| crystal | symmetry | case | method | volume strain ε<sub>V</sub> [%] |
|---|---|---|---|---|
| MoReP<sub>2</sub>Cl<sub>2</sub> | P-6m2, no. 187 | P = 1 GPa | PBE+D3(BJ) | -1.545 |
| SrPbTi<sub>2</sub>O<sub>6</sub> | P4/mmm, no. 123 | P = 6 GPa | r2SCAN meta-GGA | -2.903 |
| ScInO<sub>3</sub> | R32, no. 155 | P = 8 GPa | DFT (PBEsol) | -4.087 |
| Hg<sub>2</sub>SeTe | R3m, no. 160 | P = 1.5 GPa | DFT (PBEsol) | -2.991 |
| In<sub>2</sub>CTe | R-3m, no. 166 | P = 0.5 GPa | DFT (PBE) | -0.705 |
| ilmenite-type LN | R-3, no. 148 | P = 12 GPa | DFT (PBEsol) | -10.54 |
| CaAl<sub>2</sub>HfO<sub>6</sub> | R32, no. 155 | P = 9 GPa | DFT (PBEsol) | -4.128 |
| NbMoN<sub>2</sub> | P-6m2, no. 187 | P = 10 GPa | DFT (PBEsol) | -2.636 |
| rhombohedral Sb | R-3m | at 3 GPa | DFT (PBE) | -6.884 |
| TaWS2Se2 | P3m1 | at 4 GPa | PBE+D3(BJ) | -5.891 |
| TaSbCl | P3m1, no. 156 | P = 4 GPa | PBE+D3(BJ) | -6.231 |
| Li<sub>2</sub>Br<sub>3</sub> | R-3c, no. 167 | P = 6 GPa | DFT (PBEsol) | -15.51 |
| Y<sub>2</sub>InGaS<sub>6</sub> | P-6m2, no. 187 | P = 1.5 GPa | r2SCAN meta-GGA | -1.843 |
| GeSiC<sub>2</sub> | P-6m2, no. 187 | P = 2 GPa | rev-vdW-DF2 | -5.854 |
| Mg2Zn5O7 | R3m | at 12 GPa | r2SCAN meta-GGA | -6.875 |
| CsRbPb<sub>2</sub>I<sub>6</sub> | P4/mmm, no. 123 | P = 6 GPa | DFT (PBEsol) | -19.10 |
| PbSi<sub>4</sub>C<sub>3</sub>Ge<sub>2</sub> | R3m, no. 160 | P = 8 GPa | r²SCAN+rVV10 | -6.756 |
| Si<sub>3</sub>C<sub>2</sub>Ge | P3m1, no. 156 | P = 20 GPa | DFT (PBEsol) | -10.81 |
| SrPbBr<sub>4</sub> | P4/nmm, no. 129 | P = 2 GPa | r²SCAN+D3(BJ) | -8.072 |
| Sn<sub>3</sub>Pb<sub>3</sub>C<sub>4</sub>Ge<sub>2</sub> | P3m1, no. 156 | P = 1.5 GPa | rev-vdW-DF2 | -2.123 |
| WReS<sub>4</sub> | P-6m2, no. 187 | P = 3 GPa | rev-vdW-DF2 | -5.583 |
| LaYAl2O6 | P4/mmm | at 4.5 GPa | r2SCAN meta-GGA | -1.960 |
| SnZrWSe<sub>6</sub> | P3m1, no. 156 | P = 4 GPa | rev-vdW-DF2 | -8.731 |
| LaTiO<sub>2</sub>S | P4/mmm, no. 123 | P = 12 GPa | DFT (PBE) | -7.557 |